Computed values

With DFT (LDA), we obtain for ScCr<sub>2</sub>Ga<sub>4</sub> (I4/mmm, no. 139) a DOS near E<sub>F</sub> (about ±0.2 eV) of 0.618 states/eV per atom, a spin polarization near E<sub>F</sub> of 3.15 % and a maximum local spin moment of 0.343 μ_B.
Calculations on a (100) slab of YTaAl (P4/nmm, no. 129) (6.1 Å film) with DFT (r2SCAN) yield a DOS near E<sub>F</sub> (about ±0.2 eV) of 1.317 states/eV per atom.
With DFT (r2SCAN), we obtain for LaYGeSe (R3m, no. 160) a DOS near E<sub>F</sub> (about ±0.2 eV) of 0.180 states/eV per atom and an average v<sub>F</sub> of 3.751 10⁵ m/s.
With DFT-PBEsol, we obtain for a (100) slab of HfZrSn (P4/nmm, no. 129) (10.2 Å film) a DOS near E<sub>F</sub> (about ±0.2 eV) of 1.191 states/eV per atom.
Calculations on the (11-20) surface of PdNiAuIn2 (P3m1) (4.4 Å film) with DFT-PBEsol yield a DOS near E<sub>F</sub> (about ±0.2 eV) of 0.522 states/eV per atom.
Calculations on a (10-10) slab of Y<sub>3</sub>PtPd<sub>2</sub>In<sub>3</sub> (P-62m, no. 189) (13.1 Å film) with r2SCAN+SOC (remark: doubtful) yield a DOS near E<sub>F</sub> (about ±0.2 eV) of 0.650 states/eV per atom.
With DFT (LDA), we obtain for the (001) surface of Ta4NbC4 (I4/m) (8.9 Å film) (remark: doubtful) a DOS near E<sub>F</sub> (about ±0.2 eV) of 0.433 states/eV per atom.
With DFT (r2SCAN), we obtain for a (100) slab of FePtNi (C2, no. 5) (8.5 Å film) a DOS near E<sub>F</sub> (about ±0.2 eV) of 0.743 states/eV per atom, a spin polarization near E<sub>F</sub> of -60.28 % and a maximum local spin moment of 3.357 μ_B.
Calculations on a (001) slab of Fe<sub>2</sub>Sn<sub>13</sub> (P-1, no. 2) (15.7 Å film) with hybrid DFT (HSE06) yield a DOS near E<sub>F</sub> (about ±0.2 eV) of 0.372 states/eV per atom.
With r2SCAN+SOC, we obtain for a (101) slab of Zr<sub>4</sub>NbGa<sub>3</sub> (I4/mcm, no. 140) (11.7 Å film) a DOS near E<sub>F</sub> (about ±0.2 eV) of 0.999 states/eV per atom.
With DFT-PBEsol, we obtain for a (110) slab of ZrNbMn<sub>2</sub> (Fm-3m, no. 225) (6.5 Å film) a DOS near E<sub>F</sub> (about ±0.2 eV) of 1.046 states/eV per atom, a spin polarization near E<sub>F</sub> of -39.54 % and a maximum local spin moment of 2.022 μ_B.
Calculations on a film with its surfaces parallel to the (100) planes of BaSrAu<sub>4</sub> (about 7 Å thick ({11-20} on the underlying hexagonal axes), with Ag for the outermost Au) with DFT (r2SCAN) yield a DOS near E<sub>F</sub> (about ±0.2 eV) of 0.311 states/eV per atom.
With DFT-PBEsol, we obtain for the (110) surface of PtCu4 (I4/mmm) (3.9 Å film) (remark: doubtful) a DOS near E<sub>F</sub> (about ±0.2 eV) of 0.501 states/eV per atom.
With DFT (r2SCAN), we obtain for Ti<sub>2</sub>Ni<sub>3</sub>Cu (P-3m1, no. 164) a DOS near E<sub>F</sub> (about ±0.2 eV) of 0.850 states/eV per atom.
With hybrid DFT (HSE06), we obtain for a (100) film of LaAg2Zn2 (about 8 Å thick (on the ordered crystal's own axes), with Cu for the outermost Ag) (remark: doubtful) a DOS near E<sub>F</sub> (about ±0.2 eV) of 0.437 states/eV per atom.
With DFT-PBEsol, we obtain for a film with its surfaces parallel to the (10-10) planes of Mg<sub>2</sub>Co<sub>3</sub>Ga (about 8 Å thick (on the ordered crystal's own axes)) a DOS near E<sub>F</sub> (about ±0.2 eV) of 0.987 states/eV per atom, a spin polarization near E<sub>F</sub> of -50.15 % and a maximum local spin moment of 1.374 μ_B.
Calculations on Nb8Ir (I4/mmm) with DFT-PBEsol yield a DOS near E<sub>F</sub> (about ±0.2 eV) of 0.779 states/eV per atom.
Calculations on ZrCd (P4/nmm, no. 129) with r2SCAN+SOC yield a DOS near E<sub>F</sub> (about ±0.2 eV) of 0.693 states/eV per atom and an average v<sub>F</sub> of 4.004 10⁵ m/s.
Calculations on a (110) slab of V<sub>2</sub>AuS<sub>4</sub> (Imm2, no. 44) (15.3 Å film) with rMS-RPBEl yield a DOS near E<sub>F</sub> (about ±0.2 eV) of 0.314 states/eV per atom.
With r2SCAN+rVV10, we obtain for V<sub>2</sub>MoCr (P4/mmm, no. 123) a DOS near E<sub>F</sub> (about ±0.2 eV) of 0.811 states/eV per atom and an average v<sub>F</sub> of 4.978 10⁵ m/s.
Calculations on a (100) slab of HfCo<sub>2</sub>Al<sub>5</sub> (I4/mmm, no. 139) (5.9 Å film) with hybrid DFT (HSE06) yield a DOS near E<sub>F</sub> (about ±0.2 eV) of 0.521 states/eV per atom.
Calculations on a (001) slab of HfCrP (Pnma, no. 62) (14.9 Å film) with vdW-DF-cx yield a DOS near E<sub>F</sub> (about ±0.2 eV) of 0.772 states/eV per atom, a spin polarization near E<sub>F</sub> of 29.26 % and a maximum local spin moment of 0.782 μ_B.
Calculations on Ti<sub>2</sub>TaSb (P4/mmm, no. 123) with DFT-PBEsol yield a DOS near E<sub>F</sub> (about ±0.2 eV) of 0.725 states/eV per atom, an average v<sub>F</sub> of 3.379 10⁵ m/s, a G<sub>H</sub> of 80.45 GPa, a Hill-averaged Young's modulus of 204.4 GPa, a second-order elastic constant C<sub>11</sub> of 227.6 GPa and a second-order elastic constant C<sub>12</sub> of 119.1 GPa.
With DFT (LDA), we obtain for a (110) slab of Ti<sub>2</sub>NbSb (P4/mmm, no. 123) (12.2 Å film) a DOS near E<sub>F</sub> (about ±0.2 eV) of 0.927 states/eV per atom.